Computed values

Within RPBE ΔSCF on r2SCAN+rVV10 geometries, a surface Ru atom (bonded to 9 Ru, and to F of the adsorbate; level with the adsorbate-free surface's top heavy atom; one of 6 alike) beside reacted F2 (split into 2 × F (on Ru)) on Ru(0001) (clean surface) (surface coverage 0.99 nm⁻²) (remark: its lab check passed, but had no case like this; other products may be lower) is found to have a core-level Ru 3d5/2 binding energy (from the Fermi level, calibrated to one measured line) of 279.75 eV and a core-level Ru 3d5/2 binding-energy shift (relative to the substrate's own line) of -0.25 eV.
Within PBEsol ΔSCF on r2SCAN+rVV10 geometries, a surface Ru atom (bonded to 6 Al and 4 Ru, and to O of the adsorbate; level with the adsorbate-free surface's top heavy atom) beside intact adsorbed CF3COOH on bare RuAl(110) surface (surface coverage 1.00 nm⁻²) (remark: its lab check passed, but had no case like this; its calibration, in a metal, may not carry over) is found to have a core-level Ru 3d5/2 binding energy (from the Fermi level, calibrated to one measured line) of 278.68 eV.